formula & theory & remark & result \\
\hline
amorphous lanthanum hafnium oxynitride (La0.54Hf0.46O1.368N0.241) & r2SCAN+rVV10 & a learned potential made the glass & gravimetric density 7.679 g/cc; E-modulus 100 GPa; average cation coordination number 6.32; average bond length d_avg 2.329 Å; formation energy per atom (E_form) -3.41 eV/atom \\
a-Zr0.53Al0.36Ta0.11O1.88 & r2SCAN+rVV10 & a learned potential made the glass & gravimetric density 5.188 g/cc; E-modulus 137 GPa; average cation coordination number 5.78; average bond length d_avg 2.019 Å; formation energy per atom (E_form) -3.42 eV/atom \\
amorphous hafnium scandium zirconium oxynitride (Hf0.64Sc0.28Zr0.08O1.307N0.369) & r2SCAN+rVV10 & a learned potential made the glass & gravimetric density 7.963 g/cc; E-modulus 150 GPa; average cation coordination number 5.96; average bond length d_avg 2.118 Å; formation energy per atom (E_form) -3.27 eV/atom \\
amorphous Ni0.61Ta0.25Si0.14 alloy & r²SCAN & a learned potential made the glass & gravimetric density 11.25 g/cc; CN_avg 12.2; average bond length d_avg 2.603 Å; formation energy per atom (E_form) -0.292 eV/atom \\
a-La0.87Al0.13Ox & r2SCAN+rVV10 & a learned potential made the glass & gravimetric density 5.985 g/cc; E-modulus 82.4 GPa; average cation coordination number 6.23; average bond length d_avg 2.407 Å; formation energy per atom (E_form) -3.62 eV/atom \\
amorphous Si84B10Ba6 oxynitride with 68% N & r2SCAN+rVV10 & a learned potential made the glass & gravimetric density 2.952 g/cc; E-modulus 151 GPa; average cation coordination number 4.16; average bond length d_avg 1.850 Å; formation energy per atom (E_form) -1.59 eV/atom \\
amorphous Zn69Al19In12 oxide & r2SCAN+rVV10 & a learned potential made the glass & gravimetric density 5.208 g/cc; E-modulus 101 GPa; average cation coordination number 4.32; average bond length d_avg 1.972 Å; formation energy per atom (E_form) -1.94 eV/atom \\
a-Sb0.51S0.36Ge0.13 & r2SCAN+rVV10 & a learned potential made the glass & gravimetric density 4.829 g/cc; E-modulus 27.9 GPa; CN_avg 2.85; average bond length d_avg 2.616 Å; formation energy per atom (E_form) -0.0630 eV/atom \\
amorphous Ni0.6Mo0.26Ta0.14 alloy & r²SCAN & a learned potential made the glass & gravimetric density 10.98 g/cc; average bond length d_avg 2.638 Å; formation energy per atom (E_form) 0.0168 eV/atom \\
a-S0.382Ge0.32Te0.188Si0.11 & a learned potential & - & specific mass 3.583 g/cc; number density (ρN) 34.48 atoms/nm³; ⟨CN⟩ 2.867 \\
a-In0.39Ga0.29Zn0.19W0.13O1.6 & r2SCAN+rVV10 & a learned potential made the glass & gravimetric density 6.299 g/cc; E-modulus 93.7 GPa; average cation coordination number 4.97; average bond length d_avg 2.015 Å; formation energy per atom (E_form) -1.90 eV/atom \\
amorphous Ge30Se61Te9 & r2SCAN+rVV10 & a learned potential made the glass & gravimetric density 4.327 g/cc; E-modulus 15.6 GPa; CN_avg 2.60; average bond length d_avg 2.410 Å; formation energy per atom (E_form) -0.169 eV/atom \\
amorphous Hf64Zr31Ta5 oxide & r2SCAN+rVV10 & a learned potential made the glass & gravimetric density 8.245 g/cc; E-modulus 149 GPa; average cation coordination number 6.45; average bond length d_avg 2.111 Å; formation energy per atom (E_form) -3.66 eV/atom \\
a-La0.53Ti0.47O1.73 & r2SCAN+rVV10 & a learned potential made the glass & gravimetric density 5.315 g/cc; E-modulus 95.4 GPa; average cation coordination number 6.38; average bond length d_avg 2.273 Å; formation energy per atom (E_form) -3.61 eV/atom \\
a-Al0.78La0.22Ox & r2SCAN+rVV10 & a learned potential made the glass & gravimetric density 4.038 g/cc; E-modulus 116 GPa; average cation coordination number 5.00; average bond length d_avg 2.021 Å; formation energy per atom (E_form) -3.36 eV/atom \\
amorphous zirconium hafnium silicon oxynitride (Zr0.81Hf0.14Si0.05O1.106N0.596) & r2SCAN+rVV10 & a learned potential made the glass & gravimetric density 5.993 g/cc; E-modulus 145 GPa; average cation coordination number 5.97; average bond length d_avg 2.132 Å; formation energy per atom (E_form) -2.88 eV/atom \\
a-Te0.78S0.11Se0.06As0.05 & r2SCAN+rVV10 & a learned potential made the glass & gravimetric density 5.359 g/cc; E-modulus 17.8 GPa; CN_avg 2.30; average bond length d_avg 2.731 Å; formation energy per atom (E_form) 0.110 eV/atom \\
a-Se0.51Te0.34As0.15 & r2SCAN+rVV10 & a learned potential made the glass & gravimetric density 4.890 g/cc; E-modulus 15.8 GPa; CN_avg 2.24; average bond length d_avg 2.547 Å; formation energy per atom (E_form) 0.0563 eV/atom \\
a-Zn0.33Sn0.27Mg0.21Ge0.19O1.46 & r2SCAN+rVV10 & a learned potential made the glass & gravimetric density 5.320 g/cc; E-modulus 112 GPa; average cation coordination number 4.94; average bond length d_avg 1.989 Å; formation energy per atom (E_form) -1.92 eV/atom \\
a-Ti0.85Ta0.15O2.08 & r2SCAN+rVV10 & a learned potential made the glass & gravimetric density 4.753 g/cc; E-modulus 115 GPa; average cation coordination number 5.69; average bond length d_avg 1.945 Å; formation energy per atom (E_form) -3.25 eV/atom \\
amorphous Sn46Zn42In12 oxide & r2SCAN+rVV10 & a learned potential made the glass & gravimetric density 6.266 g/cc; E-modulus 115 GPa; average cation coordination number 5.20; average bond length d_avg 2.054 Å; formation energy per atom (E_form) -1.70 eV/atom \\
amorphous Si20Te80 & a learned potential & - & specific mass 4.861 g/cc; number density (ρN) 27.18 atoms/nm³; ⟨CN⟩ 2.525 \\
a-In0.66Si0.26Ga0.08O1.63 & r2SCAN+rVV10 & a learned potential made the glass & gravimetric density 5.615 g/cc; E-modulus 98.0 GPa; average cation coordination number 5.13; average bond length d_avg 2.032 Å; formation energy per atom (E_form) -2.14 eV/atom \\
a-Se0.58As0.23Sb0.19 & r2SCAN+rVV10 & a learned potential made the glass & gravimetric density 4.819 g/cc; E-modulus 17.0 GPa; CN_avg 2.50; average bond length d_avg 2.536 Å; formation energy per atom (E_form) -0.105 eV/atom \\
a-Hf0.52Y0.34Al0.14O1.76 & r2SCAN+rVV10 & a learned potential made the glass & gravimetric density 7.392 g/cc; E-modulus 136 GPa; average cation coordination number 6.28; average bond length d_avg 2.156 Å; formation energy per atom (E_form) -3.73 eV/atom \\
amorphous aluminum silicon boron oxynitride (Al0.53Si0.25B0.22O1.264N0.241) & r2SCAN+rVV10 & a learned potential made the glass & gravimetric density 2.793 g/cc; E-modulus 127 GPa; average cation coordination number 4.04; average bond length d_avg 1.711 Å; formation energy per atom (E_form) -2.66 eV/atom \\
amorphous Fe65B25Si10 & r²SCAN & a learned potential made the glass & gravimetric density 6.840 g/cc; CN_avg 11.9; average bond length d_avg 2.429 Å; formation energy per atom (E_form) -0.0436 eV/atom \\
a-Ti0.89Ta0.11O2.06 & r2SCAN+rVV10 & a learned potential made the glass & gravimetric density 4.495 g/cc; E-modulus 120 GPa; average cation coordination number 5.65; average bond length d_avg 1.944 Å; formation energy per atom (E_form) -3.25 eV/atom \\
a-Si0.57Sr0.24Al0.19O1.67 & r2SCAN+rVV10 & a learned potential made the glass & gravimetric density 2.971 g/cc; E-modulus 66.4 GPa; average cation coordination number 4.71; average bond length d_avg 2.007 Å; formation energy per atom (E_form) -3.14 eV/atom \\
a-Te0.65Si0.35 & r2SCAN+rVV10 & a learned potential made the glass & gravimetric density 4.367 g/cc; E-modulus 17.9 GPa; CN_avg 2.71; average bond length d_avg 2.535 Å; formation energy per atom (E_form) 0.0230 eV/atom \\
a-Se0.525Sb0.24Ga0.12Ge0.115 & a learned potential & - & specific mass 5.050 g/cc; number density (ρN) 34.80 atoms/nm³; ⟨CN⟩ 2.998 \\
amorphous Zn63In37 oxide & r2SCAN+rVV10 & a learned potential made the glass & gravimetric density 6.089 g/cc; E-modulus 97.6 GPa; average cation coordination number 4.58; average bond length d_avg 2.054 Å; formation energy per atom (E_form) -1.62 eV/atom \\